HfSnSSe3, two-dimensional (2D) nanosheet
functional: HSEsol
remark: doubtful: the step to a band edge, which was taken from another method's bands, may not hold here
ionization energy: 6.4 eV